First-principles data

r2SCAN+D4 gives zavaritskite (BiOF) a density of 9.40 g/cm³ and an energy above competing phases of -28 meV/atom. As measured, it has a density of 9 g/cm³ (zavaritskite, synthetic).
r2SCAN predicts that CaP2SO9 (space group P21) has a density of 2.69 g/cm³, an energy above competing phases of 40 meV/atom and a cohesive energy of 5.10 eV/atom.
learned potential, on a structure that it relaxed and DFT didn't predicts that the NiTbGe3(131) surface (space group Cmmm) has an adsorption energy of H by a learned potential, which relaxed the structure of -0.15 eV, an adsorption energy of CH3 by a learned potential, which relaxed the structure of 0.48 eV and an adsorption energy of H less that of CH3 by a learned potential, which relaxed the structure of -0.62 eV.
a learned potential, on slabs that it relaxed and DFT didn't predicts that BiSF (space group I4/m) has a mean surface energy of the equilibrium shape, from slabs that a learned potential relaxed and DFT didn't of 0.29 J/m², a share of the equilibrium shape on its main form of face, from slabs that a learned potential relaxed and DFT didn't of 44 %, a flatness of the equilibrium shape, from slabs that a learned potential relaxed and DFT didn't of 1, an elongation of the equilibrium shape, from slabs that a learned potential relaxed and DFT didn't of 1.4 and a sphericity of the equilibrium shape, from slabs that a learned potential relaxed and DFT didn't of 0.91.
VASP (PBEsol) gives the compound TiN (B1) with nitrogen richness equal to 0.5 a share of {100} facets of 100 %, a mean work function of 3.11 eV, a spread of the work function of 0 meV and a mean surface stress of 4.50 N/m.
TASK gives TaBiBa2O6 (space group R-3) a computed excess of the least direct gap over the band gap in TASK of 0.03 eV.
Our DFT code (r2SCAN) gives gallium-doped germanium with a dopant concentration of 10^20.45 cm⁻³, grown at 600 °C under a hydrogen partial pressure of 10^−4 bar and subsequently annealed at 600 °C (remark: in holes, at the solubility limit) a log10 of the doping limit per cm³ of 20.75.
TASK gives SrLiF3 (space group Pm-3m) a computed excess of the least direct gap over the band gap in TASK of 0.00 eV.
r2SCAN+rVV10 predicts that HgHf (space group P4/mmm) has a net magnetic moment of 0.28 μB/atom.
optB86b-vdW predicts that ZrSe2 (space group P63/mmc) has a formation energy of -1.34 eV/atom.
DD-RSH-CAM, with the vacuum from r2SCAN+rVV10 predicts that the chalcopyrite AlCuTe2(110) surface has an ionisation energy by DD-RSH-CAM of 5.68 eV and an electron affinity by DD-RSH-CAM of 3.09 eV.
r2SCAN gives Zr3ScYTe (space group Cmcm) a formation energy of -0.48 eV/atom.